DFT results

The initial uptake of tetraisopropoxohafnium with no inhibitor on clean (110) surface of tungsten in comparison with amorphous SiO2 bearing 4.1 OH per square nanometer (precursor gas at 10 Pa) was studied in transition-state theory on r2SCAN+rVV10 (no better than guessing on published processes) (remark: this method missed its lab check on sticking probabilities; first steps on ideal surfaces, not a film's selectivity; one patch of a glass that a learned potential made; the slab has a lower form; this approach missed its lab check on selectivity; uptake on W(110) may be too high), where its log10(R_W(110)/R_SiO2) for uptake at 150 °C equals 0.0, its log10(R_W(110)/R_SiO2) for uptake at 250 °C equals 0.0 and its log10(R_W(110)/R_SiO2) for uptake at 350 °C equals 0.0.